DFT results

DD-r2SCANH with spin-orbit coupling gives MgGa$_2$SiN$_4$ (space group #121) an excess of the least direct gap over the band gap by DD-r2SCANH of 0.17 eV. DD-r2SCANH predicts that CaAlON (space group #156) has an excess of the least direct gap over the band gap by DD-r2SCANH of 0.30 eV. DD-r2SCANH with spin-orbit coupling predicts that InSi2P (space group Pmn21) has an excess of the least direct gap over the band gap by DD-r2SCANH of 0.09 eV. DD-r2SCANH with spin-orbit coupling predicts that BaCa$_2$MgCd$_5$AsP$_5$ (space group #8) has an excess of the least direct gap over the band gap by DD-r2SCANH of 0.00 eV. DD-r2SCANH with spin-orbit coupling gives CdGa6As4Se4 (space group F-43m) an excess of the least direct gap over the band gap by DD-r2SCANH of 0.00 eV. DD-r2SCANH with spin-orbit coupling predicts that bismuth scandium oxide (BiScO$_4$) (space group #113) has an excess of the least direct gap over the band gap by DD-r2SCANH of 0.00 eV. DD-r2SCANH with spin-orbit coupling predicts that chalcopyrite ZGP (space group #122) has an excess of the least direct gap over the band gap by DD-r2SCANH of 0.18 eV. DD-r2SCANH with spin-orbit coupling gives LiAuGe$_2$Cl$_6$ (space group #1) an excess of the least direct gap over the band gap by DD-r2SCANH of 0.12 eV. DD-r2SCANH with spin-orbit coupling gives cesium mercury tin telluride (Cs2HgSnTe4) (space group C2/c) an excess of the least direct gap over the band gap by DD-r2SCANH of 0.00 eV. DD-r2SCANH with spin-orbit coupling gives TiWMoO8 (space group P21) an excess of the least direct gap over the band gap by DD-r2SCANH of 0.02 eV. DD-r2SCANH with spin-orbit coupling predicts that ordered In$_{0.5}$Al$_{0.5}$F$_3$ (space group #149) has an excess of the least direct gap over the band gap by DD-r2SCANH of 0.25 eV. DD-r2SCANH with spin-orbit coupling gives ordered Cs$_{1.5}$K$_{0.5}$ReN$_3$ (space group #39) an excess of the least direct gap over the band gap by DD-r2SCANH of 0.09 eV. DD-r2SCANH predicts that Na$_2$CaMg$_3$Al$_2$S$_8$ (space group #1) has an excess of the least direct gap over the band gap by DD-r2SCANH of 0.09 eV. DD-r2SCANH gives hexagonal chromium disilicide an excess of the least direct gap over the band gap by DD-r2SCANH of 0.23 eV. DD-r2SCANH with spin-orbit coupling gives Ge$_2$Te$_3$ (space group #5) an excess of the least direct gap over the band gap by DD-r2SCANH of 0.12 eV. DD-r2SCANH with spin-orbit coupling predicts that lanthanum actinium aluminum oxide (LaAcAl$_2$O$_6$) (space group #225) has an excess of the least direct gap over the band gap by DD-r2SCANH of 0.00 eV. DD-r2SCANH with spin-orbit coupling gives zinc aluminum tin nitride (ZnAl$_2$SnN$_4$) (space group #7) an excess of the least direct gap over the band gap by DD-r2SCANH of 0.00 eV. DD-r2SCANH with spin-orbit coupling predicts that lanthanum iron iridium antimonide (LaFe$_3$IrSb$_{12}$) (space group #148) has an excess of the least direct gap over the band gap by DD-r2SCANH of 0.25 eV. DD-r2SCANH with spin-orbit coupling gives magnesium tungsten nitride (Mg$_3$WN$_4$) (space group #31) an excess of the least direct gap over the band gap by DD-r2SCANH of 0.08 eV. DD-r2SCANH with spin-orbit coupling predicts that mercury aluminum telluride (HgAl$_2$Te$_4$) (space group #7) has an excess of the least direct gap over the band gap by DD-r2SCANH of 0.10 eV. DD-r2SCANH with spin-orbit coupling predicts that calcium mercury titanium oxide (CaHgTi$_2$O$_6$) (space group #137) has an excess of the least direct gap over the band gap by DD-r2SCANH of 0.00 eV. DD-r2SCANH predicts that NiAs-type MgS (space group P63/mmc) has an excess of the least direct gap over the band gap by DD-r2SCANH of 0.36 eV. DD-r2SCANH predicts that calcium pyrovanadate (space group #2) has an excess of the least direct gap over the band gap by DD-r2SCANH of 0.03 eV. DD-r2SCANH with spin-orbit coupling predicts that K$_2$ZnGeSe$_4$ (space group #121) has an excess of the least direct gap over the band gap by DD-r2SCANH of 0.36 eV.